Simulation summary

Crystal, Symmetry, System, Theory, Remark, Result
TaMoRh8, Cmmm, -, r²SCAN, -, enthalpy of formation -0.15 eV per atom
AlZn5SeTe5, P1, close pair, r²SCAN+D4, doubtful, E(pair) − E(isolated defects) -1.177 eV
strontium rhodium boride (Sr3Rh8B6), "Fmmm, No. 69", "C incorporated on the B sublattice (5-fold site), 1/12 substitution", GGA-PBEsol, -, density of states N(E) averaged over approximately E_F ± 0.4 eV 0.261 states/eV per atom
ZrTe2, P63mc, "sheet, 3 layers", SOGGA, -, calculated bandgap 0.00 eV
lithium tin fluoride (Li2SnF6), "C2/m, No. 12", -, r²SCAN, -, unit cell dimension a 4.914 Å; b lattice parameter 8.496 Å; c-axis lattice parameter 4.552 Å; density 4.309 g/cm3; mean nearest-neighbour distance 1.988 Å; mean Sn–neighbor distance (6 nearest neighbors) 1.987 Å
Be4B, P4/nmm, "Zn substituting for Be (11-fold site), 6.25% Zn", v2-sregTM, -, density of states N(E) averaged over approximately E_F ± 0.4 eV 0.098 states/eV per atom
gold antimonide (Au2Sb), "P6_3/mmc, No. 194", "(11-20) slab, 8.3 Å slab", r²SCAN+SOC, -, work function φ 4.78 eV
intermetallic Ta3Fe8Sn, "R3m, No. 160", -, r²SCAN, -, density of states N(E) averaged over approximately E_F ± 0.4 eV 0.743 states/eV per atom; spin polarization around the Fermi energy 12.72 %; largest atomic spin magnetic moment 2.275 Bohr magnetons
yttrium scandium selenide (YScSe2), "P-3m1, No. 164", "(11-20) slab, 9.5 Å slab", MS-PBEl, -, density of states N(E) averaged over approximately E_F ± 0.2 eV 0.724 states/eV per atom
intermetallic TiCuAl, "P-6m2, No. 187", "(11-20) slab, 10.5 Å slab", PET-OMat-S (machine-learned potential), -, E_surf 1.73 J/m2
Sc4Si3GeO14, R-3m, -, r²SCAN, -, enthalpy of formation -3.26 eV per atom
ordered InSe0.5S0.5, "P-3m1, No. 164", -, HSE, -, calculated width of the largest electronic gap close to E_F 1.454 eV; calculated highest occupied to lowest unoccupied eigenvalue gap 1.454 eV
Hf2WTiO8, Cmm2, "(010) surface, 10.1 Å film", HSE, -, ionization energy 4.22 eV
Ba4S3O, "P-43m, No. 215", -, WC, doubtful: it includes the strain energy of another functional's geometry, ΔH_mix relative to BaO (F-43m) and BaS (F-43m) 26.35 meV per atom
BiBaBO4, "P-1, No. 2", "neutral B vacancy, 28-atom supercell", LDA, -, total spin moment m_s of the cell 1 Bohr magnetons; largest atomic spin magnetic moment 0.568 Bohr magnetons
FePt4Zn, P4/mmm, -, HSE03, -, net spin moment 0.68 μ_B/atom
YSb4Te7, P-3m1, "neutral Sb interstitial, 36-atom cell", rVV10, -, density of states N(E) averaged over approximately E_F ± 0.4 eV 0.243 states/eV per atom
intermetallic ScNi5Al4, "P4/mmm, No. 123", "Mn incorporated on the Ni sublattice (14-fold site), 1/20 substitution", HSE, -, density of states N(E) averaged over approximately E_F ± 0.4 eV 0.324 states/eV per atom
intermetallic Ag2Al, "C2/c, No. 15", "(100) slab, 7.1 Å slab", BEEF-vdW, -, density of states N(E) averaged over approximately E_F ± 0.2 eV 0.278 states/eV per atom
scandium manganese iron boride (ScMnFeB2), "I-4m2, No. 119", "neutral B vacancy, 25-atom simulation cell, with respect to the elemental phases", r²SCAN, doubtful, E_form 2.22 eV
PbBiPO5, P-1, "As substituting for P, 1 in 6", HSE, -, unit cell dimension a 5.999 Å; b lattice parameter 7.021 Å; c-axis lattice parameter 7.043 Å; average distance from the dopant site to its 4 nearest neighbors 1.685 Å; per-atom volume change ΔV/V_0 1.118 %
ordered Ba2.5Ca0.5Mg2, "P4/mmm, No. 123", "(101) slab, 4.2 Å slab", LDA, doubtful: it includes the strain energy of another functional's geometry, E_surf 0.75 J/m2
intermetallic TiCoNiZn, "F-43m, No. 216", -, OFR2, doubtful: it includes the strain energy of another functional's geometry, enthalpy of formation -0.37 eV per atom
CsCl-type AlY, -, "(110) slab, 7.6 Å slab", HSE, -, density of states N(E) averaged over approximately E_F ± 0.2 eV 0.621 states/eV per atom
intermetallic Mg4La2PtAg, "Amm2, No. 38", -, HSE, -, calculated bandgap 0.00 eV
Pt7ZnSi2, I4/mmm, "neutral Zn-on-Pt antisite (12-fold site), 30-atom cell", HSE, -, density of states N(E) averaged over approximately E_F ± 0.4 eV 0.266 states/eV per atom
Zn5MgS2Se4, "Cm, No. 8", -, r²SCAN, -, m_h* (harmonic average over directions) 0.406 m0
intermetallic V3Mn2Al2, "R-3m, No. 166", "neutral vanadium vacancy (4-fold site), 28-atom simulation cell, with respect to the elemental phases", GGA-PBEsol, -, E_form 1.79 eV
Ti2TeSe6, -, freestanding sheet, mBEEF, -, ionization energy 5.79 eV
Ti4N4SO, "Cm, No. 8", -, r²SCAN, -, mean high-frequency relative permittivity 6.380; static refractive index n(0) averaged over directions 2.526
ordered Cd0.8Hg0.2S0.4Se0.6, "R3m, No. 160", "(11-20) slab, 8.5 Å slab", HSE12, -, calculated bandgap 2.39 eV
platinum zinc aluminum silicide (Pt2Zn4AlSi), "P-6m2, No. 187", "(11-20) slab, 10.4 Å slab", BLYP, -, work function φ 4.11 eV